Computed values

We ran r2SCAN+rVV10 on CaF2 [Fm-3m] and found that its mean electron effective mass is 0.56 m_e.
We ran GGA-PBEsol on rock-salt BaS [Fm-3m] and found that its mean electron effective mass is 0.42 m_e.
When SnLi8O6 [R-3] is calculated with GGA-PBEsol, the mean electron effective mass is 0.61 m_e.
We ran r²SCAN on Ga2ScYN4 [P4mm] (in the unit cell of YScIn2N4) and found that its mean electron effective mass is 0.14 m_e.
When AlGa2InP4 [P-4m2] is calculated with GLLB-SC (remark: doubtful), the mean electron effective mass is 0.37 m_e.
When sulvanite NbCu3Se4 [P-43m] is calculated with WC, the mean electron effective mass is 1.05 m_e.
When antifluorite Rb2Se [Fm-3m] (-1.5% biaxial strain in the (001) plane) is calculated with DFT-LDA, the mean electron effective mass is 0.30 m_e.
When Ruddlesden-Popper TiSr2O4 [I4/mmm] (under biaxial strain of -3% in the (001) plane, other dimensions fixed) is calculated with GGA-PBE (remark: doubtful), the mean electron effective mass is 0.56 m_e.
When AlGaInP3 [P3m1] (ε_[0001] = +2.4%, uniaxial) is calculated with r2SCAN+D3(BJ) (remark: doubtful), the mean electron effective mass is 0.14 m_e.
When ThCr2Si2-type Cu2BaS2 is calculated with GGA-PBEsol, the mean electron effective mass is 0.18 m_e.
We ran GGA-PBEsol on Sr4TeSe3 [Pm-3m] and found that its mean electron effective mass is 0.36 m_e.
We ran r²SCAN on PbFCl-type CaFCl and found that its mean electron effective mass is 0.65 m_e.